Simulation summary

With HSE06@PBE, we obtain for α-Ga2O3 (+1% biaxial strain in the (0001) plane) a computed Eg (direct) of 4.342 eV. In experiments on unstrained Ga2O3 (corundum, R-3c), the smallest direct gap is 5.32 eV.
With r2SCAN meta-GGA, we obtain for B1 SrS (at 1.5 GPa) a computed Eg (direct) of 3.331 eV. In the lab, SrS (NaCl type, Fm-3m) at ambient pressure shows a smallest direct gap of 4.83 eV (single crystal, 2 K, direct gap at X point).
Calculations on HfWO5 (space group Pm) (+2% biaxial strain in the (001) plane, other dimensions held) with DFT (PBEsol) yield a computed Eg (direct) of 0.647 eV.
With HSE03, we obtain for ordered LiCl0.8Br0.2 (space group I4/mmm) a computed Eg (direct) of 7.156 eV.
Calculations on BaSrTiSnO6 (space group Pmmm) with r2SCAN meta-GGA yield a computed Eg (direct) of 3.298 eV.
With GW (G0W0 from PBE), we obtain for cubic perovskite CaSnO3 a computed Eg (direct) of 3.821 eV.
Calculations on Zr2TiGeO8 (space group Cm) with GLLB-SC yield a computed Eg (direct) of 5.374 eV.
With GW (G0W0 from PBE), we obtain for MgCdZn2O4 (space group P3m1) a computed Eg (direct) of 1.192 eV.